compound, space group, case, functional, remark, average electron effective mass [m₀]
AuNa5O2S, "P4/mmm, tetragonal", biaxially strained by -1.6% in the (001) plane, PBE, -, 0.48
AgLiO, "P-42m, tetragonal", -, PBE, -, 0.63
ordered Ga0.5Al0.5P, "P3m1, trigonal", -0.5% [0001] uniaxial strain, GLLB-SC, -, 0.30
SnF2Br2, "Cmmm, orthorhombic", biaxially strained by -1.2% in the (010) plane, r2SCAN+D3(BJ), -, 0.42
NbTaO5, "Pm, monoclinic", biaxially strained by +2% in the (001) plane, PBEsol, doubtful, 0.43
SnBaS3, "P63/mmc, hexagonal", -, PBE, -, 0.65
Zr2HfBa3O9, "Amm2, orthorhombic", lattice parameters set to Ba3HfTi2O9 values, LDA, -, 0.45
Y4PO4Cl, "P2/m, monoclinic", -, PBE, -, 0.73